Computed values

Task: estimate the transition-state theory on r²SCAN+rVV10 result for the reaction O-H* + Si2Cl6 → O-Si(SiCl3)Cl2* + HCl on amorphous SiO2 with 4.1 OH per nm² (1.45 nm² cell, gas at 10 Pa) (remark: not checked against measurements; one patch of a glass that a learned potential made; the slab has a lower form).
Answer: Arrhenius activation energy of desorption of the gaseous product (250 °C) 0.31 eV, log10 of the prefactor of desorption of the gaseous product in s⁻¹ (250 °C) 15.2 and log10 of the rate constant of desorption of the gaseous product in s⁻¹ (250 °C) 12.2